First-principles data

crystal, space group, method, volume [Å3/atom]
Sc3PdGa2, P4/mmm, PET-MAD-S 1.6 (machine-learned potential), 18.4